DFT results

ZrTiO₄ in P2/c, point defect Al_Zr, in the growth environment that most promotes this defect by r²SCAN with HSE06 band edges (remark: further charges may be stable) → formation energy with Fermi level at valence band top (charge -1) 3.98 eV
Ba₂BiSbO₆ in C2/m, point defect V_Ba, in the growth environment that most promotes this defect by r²SCAN with HSE06 band edges → formation energy with Fermi level at valence band top (charge 0) 2.48 eV, formation energy with Fermi level at valence band top (charge -2) 2.78 eV